Calculated properties

When a Zn atom (bonded to 4 O at 1.99 to 2.09 Å) in amorphous In-Zn mixed oxide with a molar In-to-Zn ratio of 1:5 (non-defective cell, melt-quench realization 1) is calculated with r²SCAN (remark: such values missed their lab check; a learned potential made the glass), the electric quadrupole interaction constant C_Q(⁶⁷Zn) is 28.5 MHz and the quadrupolar asymmetry parameter ηQ is 0.36.
When paired Y_Hf and V_O at the 180° DW on (110) in o-Hf0.5Zr0.5O2 (Pca2_1) (with the tetragonal pattern reversed and the polar layers in register, cations ordered in planes that alternate along c, charge +1, defect at (0, 0, 0) and (0.25, -0.25, -0.25) of the non-polar parent's cell, 3-fold O site, one defect per 74 Å² of wall, wall moving with oxygen crossing the cation plane) is calculated with r²SCAN on r²SCAN+rVV10 geometries (remark: not checked against measurements; depends on the cell's width), the pristine-wall migration barrier for the same area of wall is 0.262 eV.
We ran r²SCAN on the vacancy–zirconium complex (V_{O}–Zr_{Hf}) in m-HfO2 (O site surrounded by 4 Hf atoms averaging 2.20 Å away, m_tot(q = +1) = 1 μB, m_tot(q = 0) = 0 μB, q = +1 not in its ground-state configuration) (remark: such energies were too low in their lab check) and found that its Eem for electron capture at q = +1 (vertical, if radiative) is 0.77 eV and its vertical excitation energy from the defect level to the CBM, initial charge state 0 is 2.59 eV.
We ran scalar-relativistic Hartree-Fock on an isolated Co⁰–Ru⁰ atom pair (zero of energy at infinitely separated atoms, lowest electronic state obtained) (remark: not checked against measurements) and found that its interaction energy at a separation of 0.3 Å is 7671.3 eV, its interaction energy at a separation of 0.35 Å is 5150.7 eV, its interaction energy at a separation of 0.4 Å is 3576.5 eV, its interaction energy at a separation of 0.45 Å is 2549.9 eV, its interaction energy at a separation of 0.5 Å is 1870.9 eV and its interaction energy at a separation of 0.6 Å is 1012.0 eV.